CaMg$_2$Cu$_2$(100) [I4/mmm], 8.3 Å film by HSE06 => vacuum work function 3.6 eV
Mg3Zn9Al2 [Immm], (010) surface, 9.5 Å film by HSE12s => vacuum work function 4.2 eV
Ta4W3Mo4 [C2/m], (110) surface, 8.9 Å film by SG4 => vacuum work function 4.4 eV
Mo$_3$Cr$_4$(110) [I4/mmm], 10.5 Å film by HSE06 => vacuum work function 4.7 eV
La4Ir2Rh [C2/m], (001) surface, 12.6 Å film by v2-sregTM => vacuum work function 2.9 eV
Hf2CoSn [P21/m], (100) surface, 10.9 Å film by optB88-vdW => vacuum work function 4.1 eV
YNi$_2$Cu$_4$, (101) film, about 8 Å thick (on the ordered crystal's own axes), with Ag for the outermost Cu by HSE03 => vacuum work function 4.4 eV
Ti$_2$Se(110) [C2/m], 9.8 Å film by r2SCAN => vacuum work function 3.5 eV
Sc$_2$TaNbGe$_2$, (001) film, about 15 Å thick, with Ti for the outermost Sc by PBEsol => vacuum work function 3.7 eV
Sc6FeSe2 [P-62m], (10-10) surface, 6.3 Å film by LDA => vacuum work function 3.2 eV
Co$_4$PdNi(11$\bar{2}$0) [P$\bar{6}$m2], 5.1 Å film by PBEsol => vacuum work function 4.6 eV
RhNiCu$_4$(110) [P4/mmm], 3.6 Å film by mBEEF (remark: doubtful) => vacuum work function 4.8 eV
HfZrTa$_2$Si$_2$, (100) film, about 8 Å thick by PBEsol => vacuum work function 4.2 eV
CaMgYZn(110) [F$\bar{4}$3m], 5.2 Å film by PBEsol => vacuum work function 3.2 eV
FeAu$_4$, (101) film, about 8 Å thick ({551} on the underlying cubic axes) by HSE06 => vacuum work function 4.9 eV
TiWN [I41md], (110) surface, 7.4 Å film by r2SCAN+SOC => vacuum work function 3.6 eV
CoCu$_4$Al$_5$(010) [C2/m], 6.0 Å film by HSE06 => vacuum work function 4.6 eV
YIr$_2$P$_2$(100) [P4/nmm], 8.2 Å film by TASK => vacuum work function 3.9 eV
NbRh$_5$, (100) film, about 8 Å thick, with Hf for the outermost Nb by HSE06 => vacuum work function 4.6 eV
ZrPdAg(110) [I4mm], 12.3 Å film by HSE06 => vacuum work function 4.2 eV
ScCuB(100) [Cmcm], 6.8 Å film by r2SCAN => vacuum work function 4.0 eV
RuNi$_2$Cu(11$\bar{2}$0) [R3m], 7.7 Å film by PBEsol => vacuum work function 4.6 eV
Pd2In [Pnma], (001) surface, 8.2 Å film by r2SCAN+rVV10 => vacuum work function 4.5 eV
alpha-iron(110), 7.9 Å film by PBEsol => vacuum work function 5.0 eV; vs experiment: work function = 5 eV (single crystal, (110) face)
Zr$_4$NiBi$_2$(101) [I4/mcm], 4.6 Å film by r2SCAN+rVV10 => vacuum work function 3.9 eV
neptunium dodecaboride(001) [Fm$\bar{3}$m], 11.1 Å film by LDA => vacuum work function 5.3 eV
AgGa$_4$Al$_3$(010) [C2/m], 5.8 Å film by HSE12s (remark: doubtful: the cells may differ in a second way, such as a distortion that only some of them made, so their differences needn't come from the stated change) => vacuum work function 4.3 eV
Sc$_3$Hf$_2$N$_4$(001) [C2/m], 6.7 Å film by r2SCAN+SOC => vacuum work function 3.7 eV
LaPdAgSn$_2$(100) [P4/nmm], 6.8 Å film by r2SCAN => vacuum work function 3.9 eV
Mn₂AuN [R3̄m], (112̄0) face, 8.6 Å slab by PBEsol => vacuum work function 4.4 eV
PtCu(001) [I4$_1$/amd], 3.8 Å film by PBEsol => vacuum work function 5.4 eV
Hf$_2$Ir(001) [I4/mmm], 15.6 Å film by r2SCAN => vacuum work function 4.4 eV